First-principles data

Calculations on Zr4NiSi4 (space group C2/m) with HISS (remark: doubtful: the average over energy may be far from the value at the Fermi level itself, and can even change the other way) yield a density of states within about 0.4 eV of the Fermi level of 0.361 states/eV per atom.
Calculations on Ba2TiRuO6 (space group Cmmm) with DFT-HSE06 yield a density of states within about 0.4 eV of the Fermi level of 0.095 states/eV per atom, a spin polarisation near the Fermi level of -98.14 % and a largest spin moment on one atom of 1.125 μB.
With DFT-HSE06, we obtain for Nb_Ti (8-fold site) in Ti5Si3 (space group P63/mcm) (1 in 30) a density of states within about 0.4 eV of the Fermi level of 0.406 states/eV per atom.
Calculations on Cl_S in Sc6Te3SeS2 (space group C2/m) (25% Cl) with DFT-HSE06 yield a density of states within about 0.4 eV of the Fermi level of 0.292 states/eV per atom.
Calculations on A15 Cr3Si with revTPSS yield a density of states within about 0.4 eV of the Fermi level of 0.674 states/eV per atom.
With DFT-r2SCAN, we obtain for Ta_Ti (site 3 of 3) in Ti5B6 (space group Cmmm) (1 in 20) (remark: doubtful: the average over energy may be far from the value at the Fermi level itself, and can even change the other way) a density of states within about 0.4 eV of the Fermi level of 0.405 states/eV per atom.
With HISS, we obtain for Co2AgS4 (space group I41/amd) a density of states within about 0.4 eV of the Fermi level of 0.324 states/eV per atom.
With DFT-r2SCAN, we obtain for Li substituting for Zn (5-fold site) in Ca2Pt4Zn3Sn (space group P-4m2) (1 in 12) a density of states within about 0.4 eV of the Fermi level of 0.353 states/eV per atom.
With DFT-HSE06, we obtain for Ga_Zn in AgZn2MnS4 (space group I-42m) (1 in 8) a density of states within about 0.4 eV of the Fermi level of 0.218 states/eV per atom, a spin polarisation near the Fermi level of 96.01 %, a net spin moment of the cell of 17 μB and a largest spin moment on one atom of 4.314 μB.
With DFT-PBEsol, we obtain for Ni_Si× in ordered PtNiGe0.5Si0.5 (space group P4mm) (24-atom cell) a density of states within about 0.4 eV of the Fermi level of 0.535 states/eV per atom, a spin polarisation near the Fermi level of -25.29 %, a net spin moment of the cell of 1.372 μB and a largest spin moment on one atom of 0.682 μB.
With DFT-PBEsol, we obtain for Va_Fe× in MoFeIr6 (space group P4/mmm) (32-atom cell) (remark: not the ground state) a density of states within about 0.4 eV of the Fermi level of 0.860 states/eV per atom, a spin polarisation near the Fermi level of 7.25 %, a net spin moment of the cell of 8.791 μB and a largest spin moment on one atom of 2.659 μB.
Calculations on CrPt7 (space group Fm-3m) with rev-vdW-DF2 yield a density of states within about 0.4 eV of the Fermi level of 1.329 states/eV per atom, a spin polarisation near the Fermi level of 24.22 % and a largest spin moment on one atom of 3.047 μB.
Calculations on Al substituting for Sn in Au7AgIn2Sn2 (space group C2/m) (1 in 4) with DFT-HSE06 (remark: doubtful) yield a density of states within about 0.4 eV of the Fermi level of 0.323 states/eV per atom.
Calculations on Zr_i× in HfZr2TaSe8 (space group C2/m) (24-atom cell) with DFT-r2SCAN yield a density of states within about 0.4 eV of the Fermi level of 0.340 states/eV per atom.
With r2SCAN-L, we obtain for Cd substituting for Pd (site 2 of 3) in SrPd12 (space group Immm) (1 in 24) a density of states within about 0.4 eV of the Fermi level of 1.236 states/eV per atom.
With PBEsol+SOC, we obtain for Mn_Al (6-fold site) in delta-Al3Ni2 (space group P-3m1) (1 in 18) a density of states within about 0.4 eV of the Fermi level of 0.340 states/eV per atom, a net spin moment of the cell of 4.229 μB, a largest spin moment on one atom of 3.476 μB and a largest orbital moment on one atom, in size of 0.016 μB.